Relaxed structures from a DFT study of the recoil ejection of Cl from the surface of Si0.5Ge0.5(100)-(2×1), with one H on each dimer atom, then modified (H replaced by Cl: 3.3 per nm²)

They can include metastable forms, forms that only their symmetry keeps from distorting, and reference structures, such as a clean host or a free molecule. Many lattices were held, and may come from another functional. Learned potentials proposed many of the starting structures, and made any amorphous part.

A slab (4 Cl, 28 Ge, 20 H and 28 Si atoms), relaxed in r2SCAN with the first 32 atoms held:
80
Lattice="11.0667 0 0 0 11.0667 0 0 0 25" pbc="T T F"
H 3.598 0.842 2.015
H 9.121 0.841 2.006
H 4.704 1.916 2.021
H 10.257 1.954 2.036
H 0.807 3.582 2.037
H 6.372 3.599 2.017
H 1.93 4.685 2.029
H 7.483 4.721 2.046
H 9.133 6.326 2.044
H 3.584 6.371 2
H 4.724 7.489 2.036
H 10.237 7.505 2.044
H 0.831 9.102 2.049
H 6.342 9.119 2.042
H 1.928 10.234 2.017
H 7.467 10.225 2.018
Ge 2.767 0 2.959
Ge 8.3 0 2.959
Si 0 2.767 2.959
Ge 5.533 2.767 2.959
Ge 2.767 5.533 2.959
Si 8.3 5.533 2.959
Si 0 8.3 2.959
Si 5.533 8.3 2.959
Si 1.383 1.383 4.343
Ge 6.917 1.383 4.343
Si 4.15 4.15 4.343
Ge 9.683 4.15 4.343
Si 1.383 6.917 4.343
Si 6.917 6.917 4.343
Ge 4.15 9.683 4.343
Ge 9.683 9.683 4.343
Si 2.722 2.809 5.674
Si 0.052 5.514 5.702
Ge 5.536 5.532 5.72
Ge 2.755 8.277 5.743
Si 8.255 8.303 5.687
Si 5.548 11.048 5.714
Ge 0 0.044 5.76
Ge 8.335 2.739 5.788
Ge 4.116 1.386 6.986
Ge 9.663 6.9 6.986
Si 1.364 4.129 7.133
Si 6.937 4.164 7.062
Si 1.399 9.702 7.059
Si 9.719 1.398 7.23
Ge 4.165 6.917 7.221
Ge 6.904 9.669 7.169
Ge 5.537 2.775 8.369
Si 8.277 5.543 8.362
Ge 11.053 8.324 8.367
Si 2.768 11.055 8.362
Si 0.037 2.763 8.578
Ge 2.729 5.491 8.614
Si 5.537 8.306 8.643
Ge 8.34 11.06 8.635
Si 1.46 1.295 9.821
Si 6.992 6.848 9.845
Si 4.079 9.766 9.839
Ge 6.84 1.441 9.938
Ge 9.63 4.227 9.856
Ge 1.299 6.99 9.931
Si 9.769 9.605 9.914
Ge 4.214 4.073 9.951
Si 4.993 0.456 11.097
Si 6.064 5.078 11.099
Si 10.526 6.053 11.121
Ge 8.793 7.786 11.138
Ge 2.267 8.878 11.141
Si 0.505 10.592 11.053
Ge 3.253 2.179 11.162
Ge 7.778 3.323 11.178
H 2.841 2.509 12.607
H 8.172 2.996 12.63
H 8.383 8.143 12.577
H 2.649 8.549 12.595
Cl 11.053 0.13 12.969
Cl 11.018 5.483 13.049
Cl 5.562 5.683 13.017
Cl 5.509 10.92 13.011
